Relaxed structures from a DFT study of the recoil ejection of N from the surface of initially bare Cu(111), then modified (added N: 1.5 per nm²)

They can include metastable forms, forms that only their symmetry keeps from distorting, and reference structures, such as a clean host or a free molecule. Many lattices were held, and may come from another functional. Learned potentials proposed many of the starting structures, and made any amorphous part.

A slab (60 Cu and 1 N atoms), relaxed in r2SCAN with the first 24 atoms held:
61
Lattice="8.7209 0 0 -4.3605 7.5525 0 0 0 23.2" pbc="T T F"
Cu 2.907 0 2
Cu 7.267 0 2
Cu 0.727 1.259 2
Cu 5.087 1.259 2
Cu -1.454 2.518 2
Cu 2.907 2.518 2
Cu 0.727 3.776 2
Cu 5.087 3.776 2
Cu -1.454 5.035 2
Cu 2.907 5.035 2
Cu -3.634 6.294 2
Cu 0.727 6.294 2
Cu 1.454 0 4.056
Cu 5.814 0 4.056
Cu -0.727 1.259 4.056
Cu 3.634 1.259 4.056
Cu 1.453 2.518 4.056
Cu 5.814 2.518 4.056
Cu -0.727 3.776 4.056
Cu 3.634 3.776 4.056
Cu -2.907 5.035 4.056
Cu 1.453 5.035 4.056
Cu -0.727 6.294 4.056
Cu 3.634 6.294 4.056
Cu 4.359 0.003 6.111
Cu 8.72 0 6.102
Cu 2.183 1.259 6.111
Cu 6.533 1.259 6.114
Cu -0.007 2.518 6.106
Cu 4.359 2.514 6.121
Cu 2.184 3.769 6.114
Cu 6.535 3.769 6.112
Cu 0 5.034 6.102
Cu 4.357 5.027 6.112
Cu -2.179 6.296 6.103
Cu 2.184 6.288 6.106
Cu -1.457 5.026 8.142
Cu 5.081 6.286 8.142
Cu 2.912 0.009 8.184
Cu 7.265 0.003 8.16
Cu 0.73 1.265 8.155
Cu 5.083 1.263 8.209
Cu 2.913 2.516 8.21
Cu 7.259 2.513 8.201
Cu 0.73 3.775 8.16
Cu 5.082 3.768 8.206
Cu 2.908 5.025 8.202
Cu 0.73 6.299 8.155
Cu -0.709 1.254 10.22
Cu 1.436 2.519 10.224
Cu -0.707 3.777 10.214
Cu -2.899 5.049 10.208
Cu 1.44 5.048 10.22
Cu -0.732 6.269 10.183
Cu 3.625 6.311 10.214
Cu -2.926 7.535 10.183
Cu 1.463 7.538 10.225
Cu 3.592 1.187 10.327
Cu 5.896 2.515 10.343
Cu 3.591 3.846 10.344
N 4.358 2.512 11.323
